DFT results

Calculations on the recoil ejection of Br from the surface of aminated monoclinic HfO2(001), with 3.8 bridging NH2 and 3.8 bridging OH per nm², then modified (NH2 replaced by Br: 2.8 per nm²) (kick along the outward normal to the Br atom, which has 2 Br-Hf bonds to the surface and lies 0.15 Å below the highest atom, 1.06 nm² cell at 0 K, one trajectory after a recoil of 5.984 eV) with r2SCAN molecular dynamics yield a force pulling the Br atom back toward the surface at 14.8 fs of 1.55 eV/Å, a force pulling the Br atom back toward the surface at 28.3 fs of 1.52 eV/Å, a force pulling the Br atom back toward the surface at 43.3 fs of 1.31 eV/Å, a force pulling the Br atom back toward the surface at 61.3 fs of 1.01 eV/Å, a force pulling the Br atom back toward the surface at 79.3 fs of 0.83 eV/Å and a force pulling the Br atom back toward the surface at 98.8 fs of 0.67 eV/Å.